formula  space group  case  functional  average electron effective mass [m0]
C5H8O3  C2/c  -  HSE06+D3  3.11
HBr phase III  -  +1.2% biaxial strain in the (001) plane  rev-vdW-DF2  0.37
SrCd2Br6  C2/m  -  GGA-PBEsol  0.33
C8O4Te2  Pnnm  -  rVV10  1.40